Calculated properties

| formula | space group | system | functional | remark | result |
|---|---|---|---|---|---|
| Al3O3N in non-crystalline form | - | reaction Al-O + H2 → Al-H + H-O of one molecule with one Al-O bond, at one 1.74 Å bond picked for a low transition state, with the attacked Al bonded to 3 O and 1 N, and the leaving O to 3 Al at angles of 117° and 126° to the bond | PBE0-D3(BJ) on r²SCAN+rVV10 geometries | barely checked against measurements; a learned potential made the glass; probably about 0.2 eV too low, to judge by coupled cluster on molecules; the search is unsure in glasses with a metal; the attacked bond doesn't fully break | energy of the transition state with respect to the separated reactants (free molecule and glass) 1.18 eV; ΔE‡ relative to the molecule's lowest minimum beside the bond 0.70 eV |
| product complex of the gas-phase protolysis MoHCp(CO)3 + CH3OH → MoH(CH3O)(CO)3 + CpH | - | singlet | ωB97M-V//ωB97X-D3(BJ) | not checked against measurements | enthalpy at 298 K with respect to the infinitely separated reactants 156.7 kJ mol⁻¹ |
| TiSi2 | Fddd | V on Ti's site, rich limits set by the pure elements or spontaneous vacancies, ignoring other compounds | RPBE on r²SCAN geometries | not checked against measurements | defect formation energy of dissolved V, Ti-rich chemical potentials, bulk V reference 0.28 eV; defect formation energy of dissolved V, Si-rich chemical potentials, bulk V reference -1.27 eV |
| Co(acac)3 adsorbed on Si-terminated CoSi2(111) precovered with 2.0 acac per nm² | - | 1.49 nm² cell, acac: acetylacetonate | optB88-vdW//rev-vdW-DF2 | the same calculation in rev-vdW-DF2 missed its lab check on clean surfaces | binding energy to the surface (negative if bound) -1.30 eV |